Calculated properties

HSE06 on r2SCAN geometries run on CdTe in F-43m, glide on (111) with slip vector 1/6[11-2], glide set, 3% normal extension of the slip plane, enthalpy-type fault energy at the fixed normal stress this strain produces (remark: not checked against measurements) finished: γ_us (normal relaxation only) = 426 mJ/m², γ-surface energy at the full slip vector, atoms relaxed only perpendicular to the slip plane = 9.0 mJ/m²
transition-state theory on HSE06-D3(BJ)//r2SCAN+rVV10 run on a-SiO₂ slab with 4.1 surface OH per nm², MoO2Cl2 adsorbed on a full inhibitor layer of ethanol (bound by EtOH + OH* → C2H5O* + H2O; 3.4 per nm²), less one molecule per cell,, supercell area of 1.45 nm² (remark: not checked against measurements; one patch of a glass that a learned potential made; the slab has a lower form; with estimated vibrations) finished: activation energy for molecular desorption from the Arrhenius equation at 400 °C = 0.73 eV, log10 of the molecular desorption rate constant in s⁻¹ at 250 °C = 10.4, log10 of the molecular desorption rate constant in s⁻¹ at 400 °C = 12.0, log10 of the molecular desorption rate constant in s⁻¹ at 550 °C = 13.0
ωB97M-V//ωB97X-D3(BJ) run on anion dissociation (PHBr₂⁻ → PBr₂⁻ + H, gas phase) (remark: not checked against measurements) finished: ΔE_diss(0 K) = 2.78 eV
transition-state theory on optB88-vdW//r2SCAN+rVV10 run on bare Ru(0001), H2 adsorbed on a full inhibitor layer of HCOOH (bound by HCOOH → CHO2* + ½ H2; 7.6 per nm²), 1.57 nm² cell, gas at 10 Pa (remark: r2SCAN+rVV10 missed its lab check on layers' densities and losses) finished: log10 θ_eq of the intact molecule at 250 °C, neglecting reactions = -9.4